{"formula": "amorphous-phase InGaZnO4", "case": "O atom (bonded to 2 In, 1 Ga and 1 Zn; 3.33 Å from the defect) at interstitial H (charge -1; as a hydroxyl; nearest metals Ga at 2.6 Å, Zn at 2.6 Å, Zn at 2.8 Å, In at 2.9 Å and In at 3.1 Å)", "xc": "HSE06 on r²SCAN geometries", "remark": "such values missed their lab check; a learned potential made the glass; metals trap two of the electrons, and in HSE06 such forms are almost never as stable as charge +1", "nuclear quadrupole coupling constant C_Q of ¹⁷O [MHz]": 3.37}